Computed values

intermetallic La2MgIn (space group P4/mmm) by r2SCAN -> EFG tensor eigenvalue Vzz for La 6.39 ×10²¹ V/m², η of the EFG at La 0.07, magnitude of the La quadrupole coupling constant 31.9 MHz, highest nuclear quadrupole resonance frequency of lanthanum 6.82 MHz, EFG tensor eigenvalue Vzz for Mg -0.35 ×10²¹ V/m², η of the EFG at Mg 0.00
intermetallic ScZrGa (space group I4mm) by r2SCAN -> EFG tensor eigenvalue Vzz for Sc -0.85 ×10²¹ V/m², η of the EFG at Sc 0.00, magnitude of the Sc quadrupole coupling constant 4.50 MHz, highest nuclear quadrupole resonance frequency of scandium 0.965 MHz, EFG tensor eigenvalue Vzz for Zr 2.11 ×10²¹ V/m², η of the EFG at Zr 0.00
Cs2MgZnP2 (cesium magnesium zinc phosphide) (space group Ibam) by r²SCAN+rVV10 -> EFG tensor eigenvalue Vzz for Cs 2.24 ×10²¹ V/m², η of the EFG at Cs 0.70, magnitude of the Cs quadrupole coupling constant 0.186 MHz, highest nuclear quadrupole resonance frequency of cesium 0.038 MHz, EFG tensor eigenvalue Vzz for Mg 0.83 ×10²¹ V/m², η of the EFG at Mg 0.47
Rh2SnAs (rhodium tin arsenide) (space group P21/m) by r2SCAN -> EFG tensor eigenvalue Vzz for Sn -7.45 ×10²¹ V/m², η of the EFG at Sn 0.54, EFG tensor eigenvalue Vzz for As 8.49 ×10²¹ V/m², η of the EFG at As 0.74, magnitude of the As quadrupole coupling constant 63.8 MHz, highest nuclear quadrupole resonance frequency of arsenic 34.7 MHz